First-principles data

| Crystal | Symmetry | System | Method | Remark | Result |
|---|---|---|---|---|---|
| boron nitride | F-43m | Au in an interstitial position (Au_i) | r²SCAN with HSE06 band edges | a lower state may be missing; spin-orbit coupling matters here, and is left out; less sure for a partly filled d or f shell; a charge may not be stable; an unsure finite-size correction; the host's gap may be too narrow; the guest may have taken a host atom's site | (+2/+3) defect level above the top of the valence band 0.12 eV; (+2/+3) defect level below the bottom of the conduction band 5.67 eV |
| (101) face of alpha-cristobalite SiO2 carrying 4.9 hydroxyls per square nanometre as single silanols | - | C atom (bonded to 3 C and Sr; one of 10 alike) of intact adsorbed Sr(C5Me5)2, surface coverage 0.61 nm⁻² | HSE06 ΔSCF on r²SCAN+rVV10 geometries | its lab check passed, but had no case like this; at best metastable, as a reacted form is lower | C 1s binding energy (referenced to the vacuum level of the adsorbate-free surface, calibrated to one measured line) 288.16 eV |
| gaseous TiF2 | - | name: titanium difluoride | binary-encounter-Bethe (BEB) theory on G0W0 levels//ωB97X-D3(BJ) | not checked against measurements | σ_ion (total, electron impact, 50 eV) 5.37 Å²; σ_ion (total, electron impact, 70 eV) 6.07 Å²; σ_ion (total, electron impact, 100 eV) 6.34 Å²; σ_ion (total, electron impact, 200 eV) 5.66 Å²; σ_ion (total, electron impact, 500 eV) 3.68 Å²; σ_ion (total, electron impact, 1000 eV) 2.33 Å² |
| H2O2* → 2 OH* on Mo(110) | - | - | optB88-vdW//rev-vdW-DF2 | the same calculation in rev-vdW-DF2 missed its lab check; no saddle, as the path falls straight to the products; a reactant or product has no intact minimum | maximum energy along the proposed reaction path, relative to the gas-phase reactant -0.91 eV |
| CH3CH(CH3)OH* → CH3CH(CH3)O* + H* on Ir(111) precovered with 2.9 CH2CHCH2/nm² | - | in-plane cell area 1.03 nm² | harmonic transition-state theory on r²SCAN+rVV10//rev-vdW-DF2 | the same calculation in rev-vdW-DF2 missed its lab check on clean surfaces' barriers; any barrier to entering the layer is left out; may be too fast, as any rise to the separated fragments isn't counted | log10(reaction probability per collision from the gas) at 300 °C, site blocking by the layer ignored -1.8 |
| clean monoclinic HfO2(-111) slab | - | surface Hf atom (bonded to 6 O, and to Cl of the adsorbate; 1.1 Å below the adsorbate-free surface's top heavy atom; one of 2 alike) beside intact adsorbed AlCl3, surface coverage 0.76 nm⁻² | PBEsol ΔSCF on r²SCAN+rVV10 geometries | its lab check passed, but had no case like this; less sure for a transition metal in a compound | hafnium 4f7/2 core-electron binding energy shift (ΔCEBE) from the same level in the substrate 0.18 eV |
| bare Co(0001) | - | surface Co atom (bonded to 9 Co, and to Si of the adsorbate; level with the adsorbate-free surface's top heavy atom) beside the adsorbed product of the step SiH3(NiPr2) → SiH3* + NiPr2*, coverage 1.19 per nm² | PBEsol ΔSCF on r²SCAN+rVV10 geometries | its lab check passed, but had no case like this; its calibration, in a metal, may not carry over; the product may have lower forms; about the mean of a spin-split line | E_B(Co 2p3/2) (E_F = 0, calibrated to one experimental line) 778.28 eV |
| non-crystalline In–Ga–Zn oxide with [In]:[Ga]:[Zn] = 1:2:1 | - | O atom (neighbours Ga at 1.85 Å (which has 4 O), Ga at 1.88 Å (4 O), Zn at 2.05 Å (5 O); 2.89 Å from the defect) at an O vacancy with one H 3.7 Å away (charge 0; as H on metal; the missing O was bonded to 1 In and 2 Ga; the metals nearest to the vacant site are In at 1.7 Å, Ga at 1.8 Å, In at 2.7 Å, Ga at 2.8 Å and Ga at 3.2 Å) | HSE06 on r²SCAN geometries | a learned potential made the glass; it may ionize in a larger cell; this form is never the stable one in HSE06 | local s spin magnetization inside the PAW sphere 0.011 electrons; atomic p spin population (PAW sphere) 0.055 electrons |